Calculated properties

We ran vdW-DF on CoFe [Cmmm] (+1% uniaxial strain along [001], other dimensions held) and found that its magnetic moment is 2.14 Bohr magnetons per atom. In the lab, unstrained CoFe (Pm-3m) shows a saturation moment per atom of 2.5 μB (0 K).
We ran DFT (PBEsol) on HfSnO4 [Cmmm] (-2.4% uniaxial strain along [001]) and found that its longest Sn bond length in the first coordination shell is 2.082 Å and its avg. transverse strain ε_T is 0.804 %.